First-principles data

| Crystal | Space group | System | Theory | Remark | Result | measured |
|---|---|---|---|---|---|---|
| NbS (niobium sulfide) | No. 187 | - | DFT (r2SCAN) | - | K<sub>0</sub> 189 GPa | - |
| ZrTiO4 | C2/m | - | DFT (r2SCAN) | - | ρ<sub>calc</sub> 4.22 g/cm³; energy relative to competing phases 72 meV/atom; cohesive energy per atom 7.09 eV atom⁻¹ | ZrTiO4 (orthorhombic, Pbcn): density 5.15 g/cm³ (theoretical density from unit cell) |
| BiTiO<sub>3</sub> (bismuth titanium oxide) | No. 2 | - | r²SCAN+U+rVV10 | - | atomic volume 13.7 A^3/atom | - |
| V<sub>2</sub>AuGe (vanadium gold germanide) | No. 123 | - | DFT (r2SCAN) | - | ρ<sub>calc</sub> 10.16 g/cm³; energy relative to competing phases 150 meV/atom; cohesive energy per atom 4.34 eV atom⁻¹; D(E<sub>F</sub>) 0.46 per eV per atom | - |
| TmPtScO<sub>5</sub> (thulium platinum scandium oxide) | No. 8 | - | DFT (r2SCAN) | 4f levels left out | calculated electronic band gap 1.91 eV | - |
| NiPd<sub>11</sub>Tl<sub>4</sub>H<sub>3</sub> (nickel palladium thallium hydride) | No. 47 | NM calculation | DFT (r2SCAN) | - | formation energy per atom -0.22 eV atom⁻¹ | - |
| LiCaP (lithium calcium phosphide) | No. 194 | - | DFT (r2SCAN) | - | formation energy per atom -1.17 eV atom⁻¹ | - |
| YCuO<sub>3</sub> (yttrium copper oxide) | No. 62 | (100) surface | r²SCAN+U | - | valence band maximum below the vacuum level 6.16 eV | - |